DFT results

RPBE ΔSCF on r²SCAN+rVV10 geometries run on adsorbate-free Co(0001), surface Co atom (bonded to 9 Co, and to C of the adsorbate; level with the adsorbate-free surface's top heavy atom) beside reacted thiophene (rearranged), coverage 1.19 × 10¹⁴ cm⁻² (remark: its lab check passed, but had no case like this; its calibration, in a metal, may not carry over; other products may be lower; about the mean of a spin-split line) finished: E_B(Co 2p3/2) (E_F = 0, calibrated to one experimental line) = 778.26 eV